Simulation summary

TASK run on interstitial H near the interface of amorphous Al2O3 on amorphous InGa3Zn2O8, 0.6 Å into the amorphous Al2O3 from interface 1, bonded to 1 O at charge +1, bonded to 2 O at charge -1 (remark: one site in one model; shallow levels aren't counted) finished: stable charge state q for any E_F in the a-InGa3Zn2O8 gap = 1 e
r²SCAN run on an O vacancy with added F near the interface of amorphous HfO2 on amorphous InGa3Zn2O8, 0.1 Å into the amorphous HfO2 from interface 2 (remark: one site in one model; shallow levels aren't counted) finished: stable charge state q for any E_F in the a-InGa3Zn2O8 gap = 1 e